Simulation summary

aqueous germanium–germanium bond oxidation in the GeF3–GeH3 cluster model of Ge with HO2⁻ as the oxidant, 1 M etchant, +3 explicit H2O, multi-step oxidation; r2SCAN-D4/SMD//B3LYP-D4 (remark: this method missed its lab check; the change with temperature is unreliable; ωB97M-V's barriers for Ge and SiGe are far above those from measured etch rates); log10 of the pseudo-first-order Eyring rate constant per bond in s⁻¹ at 80 °C and 1 mol/L etchant 0.9
aqueous cleavage of the In-O bond of In(OH)2(H2O)-OZn(OH)(H2O)2 (a cluster model of an oxide of In, Ga, Zn or Sn, such as IGZO or ITO) by acid hydrolysis with H3O⁺, hydrolysis in 1 M etchant with 3 extra explicit solvent waters; r2SCAN-D4/SMD//B3LYP-D4 (remark: this method missed its lab check; the change with temperature is unreliable; the metal has fewer neighbors than in many solids, so may react far more easily than its film; the metal may hold too few waters; ωB97M-V's barriers on metals are below measured ones; forms with a further bridge, which can be much lower, were left out); log10 of the pseudo-first-order Eyring rate constant per bond in s⁻¹ at 80 °C and 1 mol/L etchant 5.9; log10 of the pseudo-first-order Eyring rate constant per bond in s⁻¹ at 160 °C and 1 mol/L etchant 7.0
the aqueous cleavage of the Si-C bond of Si(OH)3-CH2SiH3 (a cluster model of SiC or SiCO) by HF, 2 further explicit waters, etchant at 1 mol/L, dissociative path; DLPNO-CCSD(T)/CBS//B3LYP-D4 plus ωB97M-V/SMD solvation (remark: this method missed its lab check; the change with temperature is unreliable); log10 of the pseudo-first-order Eyring rate constant per bond in s⁻¹ at 80 °C and 1 mol/L etchant -13.8
oxidation of the Si–Si bond in the silicon cluster model Si(SiH3)2(OH)-SiH3 by HO2⁻ in aqueous solution, 1 further explicit water, etchant at 1 mol/L, multistep oxidation; PBE0-D3(BJ)/SMD//B3LYP-D4 (remark: this method missed its lab check; the change with temperature is unreliable; with so few waters the separated reactants lie too high, so the etchant seems too reactive); log10 of the pseudo-first-order Eyring rate constant per bond in s⁻¹ at 80 °C and 1 mol/L etchant 7.8
cleavage of the Si–Si bond in the Si cluster model Si(OH)3-SiH3 by aqueous OH⁻, extra explicit waters: 2, etchant: 1 M, mechanism: associative; LC-ωPBE-D3(BJ)/SMD//B3LYP-D4 (remark: this method missed its lab check; the change with temperature is unreliable); log10 of the pseudo-first-order Eyring rate constant per bond in s⁻¹ at 80 °C and 1 mol/L etchant 5.6
the aqueous cleavage of the Ge-Ge bond of Ge(GeH3)(OH)2-GeH3 (a cluster model of germanium) by HF2⁻ with NH4⁺, 3 further explicit waters, etchant at 1 mol/L, its parts already together, direct path with no adduct; r2SCAN-D4/SMD//B3LYP-D4 (remark: this method missed its lab check; the change with temperature is unreliable; ωB97M-V's barriers for Ge and SiGe are far above those from measured etch rates); log10 of the reaction rate per bond in 1/s from the Eyring equation at 80 °C with the preassociated etchant complex at 1 M -6.0
aqueous cleavage of the Si-Si bond of Si(OSiH3)(SiH3)(OH)-SiH3 (a cluster model of silicon with oxygen) by HF2⁻, extra explicit waters: 3, etchant: 1 M, mechanism: associative; ωB97M-V/C-PCM//B3LYP-D4 (remark: this method missed its lab check; the change with temperature is unreliable); log10 of the pseudo-first-order Eyring rate constant per bond in s⁻¹ at 80 °C and 1 mol/L etchant 4.0
SiH2(OSiH3)–OSiH3 + HF reaction in water (Si–O cleavage, cluster model of hydrogen silsesquioxane), extra explicit waters: 3, etchant: 1 M, mechanism: associative; DLPNO-CCSD(T)/CBS//B3LYP-D4 plus ωB97M-V/SMD solvation (remark: this method missed its lab check; the change with temperature is unreliable); log10 of the pseudo-first-order Eyring rate constant per bond in s⁻¹ at 80 °C and 1 mol/L etchant 1.6
the aqueous cleavage of the Si-N bond of Si(NH2)2F-NHSiH3 (a cluster model of silicon nitride) by OH⁻, 2 further explicit waters, etchant at 1 mol/L, associative path; DLPNO-CCSD(T)/CBS//B3LYP-D4 plus ωB97M-V/SMD solvation (remark: this method missed its lab check; the change with temperature is unreliable; ωB97M-V's Si-N barriers are far below those from measured etch rates); log10 of the pseudo-first-order Eyring rate constant per bond in s⁻¹ at 80 °C and 1 mol/L etchant 3.5
the aqueous cleavage of the Si-O bond of Si(OSiH3)(OH)2-OSiH3 (a cluster model of SiO2) by HF, 6 further explicit waters, etchant at 1 mol/L, associative path; ωB97M-V/C-PCM//B3LYP-D4 (remark: this method missed its lab check; the change with temperature is unreliable); log10 of the pseudo-first-order Eyring rate constant per bond in s⁻¹ at 80 °C and 1 mol/L etchant 0.9
aqueous cleavage of the Si-H bond of SiH-H on an edge of a ten-atom cage cut from silicon and capped with H, as on a (100) face (a cluster model of silicon) by OH⁻, extra explicit waters: 3, etchant: 1 M, mechanism: associative; ωB97M-V/C-PCM//B3LYP-D4 (remark: this method missed its lab check; the change with temperature is unreliable); log10 of the pseudo-first-order Eyring rate constant per bond in s⁻¹ at 80 °C and 1 mol/L etchant 1.3
the aqueous cleavage of the Si-O bond of Si(CH3)3-OSiH3 (a cluster model of a low-k organosilicate) by H3PO4, 3 further explicit waters, etchant at 1 mol/L, direct path with no adduct; PBE0-D3(BJ)/SMD//B3LYP-D4 (remark: this method missed its lab check; the change with temperature is unreliable); log10 of the pseudo-first-order Eyring rate constant per bond in s⁻¹ at 80 °C and 1 mol/L etchant -4.2; log10 of the pseudo-first-order Eyring rate constant per bond in s⁻¹ at 160 °C and 1 mol/L etchant -2.8
acid hydrolysis of the Si–O bond in the SiO2 cluster model Si(OSiH3)2(OH)-OSiH3 by aqueous H3O⁺, extra explicit waters: 3, etchant: 1 M, mechanism: associative; r2SCAN-D4/SMD//B3LYP-D4 (remark: this method missed its lab check; the change with temperature is unreliable; probably too high, as the hydronium must stay beside the bond); log10 of the pseudo-first-order Eyring rate constant per bond in s⁻¹ at 80 °C and 1 mol/L etchant -1.5; log10 of the pseudo-first-order Eyring rate constant per bond in s⁻¹ at 160 °C and 1 mol/L etchant -0.8
aqueous cleavage of the Si-O bond of Si(CH3)-O at a corner of the cage Si4O6, whose other corners bear H (a cluster model of a low-k organosilicate) by water (helped by H3PO4), adduct-free direct pathway, 1 M etchant, 3 added explicit waters; r2SCAN-D4/SMD//B3LYP-D4 (remark: this method missed its lab check; the change with temperature is unreliable); log10 of the pseudo-first-order Eyring rate constant per bond in s⁻¹ at 80 °C and 1 mol/L etchant 1.2; log10 of the pseudo-first-order Eyring rate constant per bond in s⁻¹ at 160 °C and 1 mol/L etchant 1.5
F⁻-assisted reaction SiF3-OSi(OH)3 + H2O (aq, Si-O cleavage, SiO2 cluster model), extra explicit waters: 3, etchant: 1 M, mechanism: associative; ωB97M-V/C-PCM//B3LYP-D4 (remark: this method missed its lab check; the change with temperature is unreliable); log10 of the pseudo-first-order Eyring rate constant per bond in s⁻¹ at 80 °C and 1 mol/L etchant 2.5
the aqueous oxidation of the Si-H bond of Si-H at a corner of a ten-atom cage cut from silicon and capped with H, as on a (111) face (a cluster model of silicon) by H2O2, 3 further explicit waters, etchant at 1 mol/L, multistep oxidation; r2SCAN-D4/SMD//B3LYP-D4 (remark: this method missed its lab check; the change with temperature is unreliable); log10 of the pseudo-first-order Eyring rate constant per bond in s⁻¹ at 80 °C and 1 mol/L etchant -3.9